- bare W(110), reaction HfCpCl3 → Hf(C5H5)Cl2* + Cl* (HfCpCl3 = trichloro(cyclopentadienyl)hafnium) at a full inhibitor layer of butanethiol (bound by BuSH → C4H9S* + ½ H2; 6.1 per nm²), less one molecule per cell,, 1.48 nm² cell: optB88-vdW//r2SCAN+rVV10 (remark: not checked against measurements; from a constrained structure, not a true saddle; the inhibitors move aside, over an unknown barrier; the reference layer relaxed to a lower form; the top may be a constrained point on the way into the layer) energy of the transition state with respect to the separated reactants 1.15 eV
- clean (111) surface of copper, reaction CoCp(CO)2 → C7H4CoO2* + H* (by C-H scission; CoCp(CO)2 = dicarbonyl(cyclopentadienyl)cobalt), 0.88 nm² supercell: r2SCAN+rVV10 (remark: this method missed its lab check on barriers; a structure isn't fully relaxed) activation energy from the adsorbed state 1.25 eV
- a-Al2O3 (7.2 OH/nm²), reaction Si3H8 → SiH(SiH3)2* + H* (with one of the surface's OH pulled off it and onto the Si in the product's settled form, so that the unit has no bond to the surface), 1.11 nm² supercell: ωB97M-V//r2SCAN+rVV10 (remark: r2SCAN+rVV10 missed its lab check on barriers; a higher saddle may lie on the way; one patch of a glass that a learned potential made; the slab has a lower form) energy of the transition state with respect to the separated reactants 0.67 eV
- bare TiN(100) surface, reaction C5H13O2Si* + H2O → C5H14O3Si + H* at a full inhibitor layer of trimethoxy(propyl)silane (bound by Si(nPr)(OMe)3 → SiC5H13O2* + CH3O*; 1.7 per nm²), 1.78 nm² surface unit cell, gas-phase pressure of 10 Pa: transition-state theory on rev-vdW-DF2//r2SCAN+rVV10 (remark: r2SCAN+rVV10 missed its lab check on layers' densities and losses; its electronic state is in doubt; other bonds change too) log10 of the reverse rate constant in s⁻¹ at 250 °C 2.9, Arrhenius-form activation energy for release of the gaseous product from the surface at 250 °C 0.90 eV, log10 of the rate coefficient for desorption of the gaseous product in s⁻¹ at 250 °C 12.5
- a-HfO2 (6.7 OH/nm²), reaction [C3H7O]* + HfCl4 → Cl* + [C3H7O]HfCl3 at a full inhibitor layer of isopropanol (bound by iPrOH + OH* → C3H7O* + H2O; 5.0 per nm²), 1.19 nm² surface unit cell, gas-phase pressure of 10 Pa: transition-state theory on r2SCAN+rVV10 (remark: not checked against measurements; from a constrained structure, not a true saddle; one patch of a glass that a learned potential made; other bonds change too; the top may be a constrained point on the way into the layer; with estimated vibrations) Arrhenius Ea of the reaction from the adsorbed state at 250 °C 0.85 eV, log10(ν / s⁻¹) of the reaction out of the adsorbed state at 250 °C 11.6, log10 of the first-order rate constant for reaction of the adsorbed species, in s⁻¹, at 250 °C 3.4, log10 of the reverse rate constant in s⁻¹ at 250 °C 3.1, lg of the reactive collision probability at the surface at 250 °C -9.8
- a-SiO2 (4.1 OH/nm²), reaction O-[C3H9Si]* + Si(NCO)4 → O-Si(NCO)3* + [C3H9Si]NCO at a full inhibitor layer of (dimethylamino)trimethylsilane (bound by SiMe3(NMe2) + H* → SiC3H9* + C2H7N; 2.8 per nm²), less one molecule per cell,, 1.45 nm² surface unit cell, gas-phase pressure of 10 Pa: transition-state theory on r2SCAN+rVV10 (remark: not checked against measurements; one patch of a glass that a learned potential made; the slab has a lower form; with estimated vibrations) log10(ν / s⁻¹) of the reaction out of the adsorbed state at 250 °C 11.1, log10 of the first-order rate constant for reaction of the adsorbed species, in s⁻¹, at 250 °C -11.9
- clean (110) surface of molybdenum, MoO2Br2 adsorbed on a full inhibitor layer of butanethiol (bound by BuSH → C4H9S* + ½ H2; 5.9 per nm²), 1.54 nm² supercell: transition-state theory on r2SCAN+rVV10 (remark: not checked against measurements; it binds more strongly between the inhibitors; rates may be too high at low temperature; the adsorbed precursor is ionized, so this holds only at about one per cell; with estimated vibrations) Arrhenius activation energy for molecular desorption (400 °C) 0.69 eV, 250 °C rate constant for desorption as the intact molecule, as log10(k/s⁻¹) 10.3, 400 °C rate constant for desorption as the intact molecule, as log10(k/s⁻¹) 11.8, 550 °C rate constant for desorption as the intact molecule, as log10(k/s⁻¹) 12.7
- hydroxylated w-ZnO(0001) with 5.6 bridging OH nm⁻², tricarbonyl(trimethylenemethane)ruthenium adsorbed on a full inhibitor layer of (dimethylamino)trimethylsilane (bound by SiMe3(NMe2) + H* → SiC3H9* + C2H7N; 2.8 per nm²), 1.44 nm² supercell: rev-vdW-DF2//r2SCAN+rVV10 (remark: not checked against measurements; the polar slab has an unscreened field) molecular ΔE_ads (negative for binding) -0.33 eV
- disordered RuO2 layer on Ru(0001), with 3.8 OH per nm² (a model of ruthenium's native oxide), reaction RuCpEt(CO)2 → Ru(C5H5)Et(CO)* + CO* (RuCpEt(CO)2 = dicarbonyl(cyclopentadienyl)(ethyl)ruthenium), 1.57 nm² cell, gas at 10 Pa: transition-state theory on rev-vdW-DF2//r2SCAN+rVV10 (remark: this method missed its lab check on sticking probabilities; its electronic state is in doubt; one patch of a glass that a learned potential made; the product can fall back, so it assumes a further step that takes 1 s; with estimated vibrations) log10 of the net rate per site in s⁻¹ at 150 °C, ignoring competing reactions -12.9, log10 of the net rate per site in s⁻¹ at 250 °C, ignoring competing reactions -13.2, log10 of the net rate per site in s⁻¹ at 350 °C, ignoring competing reactions -13.5, log10 of the net rate per site in s⁻¹ at 450 °C, ignoring competing reactions -13.6
- clean (0001) surface of ruthenium, tris(dimethylamino)silane adsorbed on a full inhibitor layer of butanethiol (bound by BuSH → C4H9S* + ½ H2; 5.7 per nm²), 1.57 nm² supercell: transition-state theory on optB88-vdW//r2SCAN+rVV10 (remark: not checked against measurements; with estimated vibrations) 150 °C rate constant for desorption as the intact molecule, as log10(k/s⁻¹) 11.1, 250 °C rate constant for desorption as the intact molecule, as log10(k/s⁻¹) 12.5
- amorphous Ta2O5 with 4.7 OH per nm², carrying the product of O-H* + Ru(dmpd)2 → O-Ru(dmpd)* + Hdmpd, reaction Ru(dmpd)* + H2 → RuH* + Hdmpd, 1.27 nm² cell, gas at 10 Pa: transition-state theory on HSE06-D3(BJ)//r2SCAN+rVV10 (remark: not checked against measurements; one patch of a glass that a learned potential made; the precursor's own reaction is doubtful; the reference surface relaxed to a lower form; the saddle covers only part of the step; the slab has a lower form) Arrhenius Ea of the reaction from the adsorbed state at 250 °C 0.26 eV, log10 of the first-order rate constant for reaction of the adsorbed species, in s⁻¹, at 250 °C 10.0, log10 of the reverse rate constant in s⁻¹ at 250 °C 12.2, lg(rf / s⁻¹) per site, reverse reaction excluded, T = 250 °C 2.8
- amorphous MoO3 surface bearing 4.1 OH groups per square nanometer, a model of the native oxide on Mo metal, reaction O-H* + MoCl5 → O-MoCl4* + HCl at a full inhibitor layer of bis(dimethylamino)dimethylsilane (bound by SiMe2(NMe2)2 + H* → SiC4H12N* + C2H7N; 2.0 per nm²), 1.46 nm² surface unit cell, gas-phase pressure of 10 Pa: transition-state theory on optB88-vdW//r2SCAN+rVV10 (remark: not checked against measurements; a structure isn't fully relaxed; from a constrained structure, not a true saddle; its electronic state is in doubt; one patch of a glass that a learned potential made; with estimated vibrations) Arrhenius Ea of the reaction from the adsorbed state at 400 °C 0.58 eV, log10 of the first-order rate constant for reaction of the adsorbed species, in s⁻¹, at 400 °C 9.8
- amorphous Si3N4 with 4.3 NH2 and 4.3 NH per nm², tetrakis(dimethylamido)hafnium adsorbed on a full inhibitor layer of (3-aminopropyl)triethoxysilane (bound by APTES → SiC9H22NO3* + H*; 1.7 per nm²), less one molecule per cell,, 1.16 nm² cell: r2SCAN+rVV10 (remark: not checked against measurements; one patch of a glass that a learned potential made; the slab has a lower form) molecular ΔE_ads (negative for binding) -1.08 eV
- amorphous WO3 slab with a surface OH density of 4.1 per nm², modeling the native oxide on tungsten, reaction O-H* + MoO2Cl2 → O-MoO2Cl* + HCl at a full inhibitor layer of trimethoxy(propyl)silane (bound by Si(nPr)(OMe)3 + H* → SiC5H13O2* + CH4O; 2.0 per nm²), 1.46 nm² supercell: ωB97M-V//r2SCAN+rVV10 (remark: not checked against measurements; from a constrained structure, not a true saddle; one patch of a glass that a learned potential made) energy of the transition state with respect to the separated reactants 0.33 eV, activation energy from the adsorbed state 1.07 eV, shift of the transition-state energy by the inhibitor, inhibited less uninhibited surface, each at its best site 0.54 eV
- wurtzite-type CoO(0001) surface with a bridging OH coverage of 5.7 nm⁻² (model of the native oxide of Co), reaction O-H* + Mo(PhEt)2 → O-Mo(PhEt)(PhEt·H)* (Mo(PhEt)2 = bis(ethylbenzene)molybdenum), 1.40 nm² surface unit cell, gas-phase pressure of 10 Pa: transition-state theory on HSE06-D3(BJ)//r2SCAN+rVV10 (remark: r2SCAN+rVV10 missed its lab check on sticking probabilities; a lower path may exist; the product can fall back, so it assumes a further step that takes 1 s; with estimated vibrations) log10 of the net rate per site in s⁻¹ at 150 °C, ignoring competing reactions -16.7, log10 of the net rate per site in s⁻¹ at 250 °C, ignoring competing reactions -16.3, log10 of the net rate per site in s⁻¹ at 350 °C, ignoring competing reactions -15.9, log10 of the net rate per site in s⁻¹ at 450 °C, ignoring competing reactions -15.7